Computed values

DFT (PBEsol) gives AgCaFTe [P4/nmm, tetragonal] (+1% [001] uniaxial strain, lateral dimensions fixed) a m_e* of 0.21 m_e.

PBEsol+D3(BJ) gives Ca₂CdI₂O₂ [C2/m, monoclinic] a m_e* of 0.33 m_e.

r2SCAN meta-GGA predicts that Mg₅Pb₃S₈ [P3m1, trigonal] has a m_e* of 1.01 m_e.

In experiments on unstrained O3W (P21/c), the electron mass is 0.9 m_e (298 K, approximate value). SOGGA11 gives O₃W [P4̄2₁m, tetragonal] (-0.8% uniaxial deformation along [001]) (remark: doubtful) a m_e* of 0.29 m_e.

HSE06 hybrid DFT gives Al₆AsN₅ [R3, rhombohedral] (-1% biaxial strain parallel to (0001)) a m_e* of 0.26 m_e.

SCC-DFTB+LJ (tight binding) gives C₁₀H₆S₂ [P1̄, triclinic] (1 GPa) (remark: doubtful) a m_e* of 5.05 m_e.

DFT (PBEsol) predicts that HgMgSe₃Zn [Imm2, orthorhombic] has a m_e* of 0.07 m_e.

DFT (PBEsol) gives CsLaO₆Ti₂ [P4/mmm, tetragonal] (remark: doubtful) a m_e* of 0.61 m_e.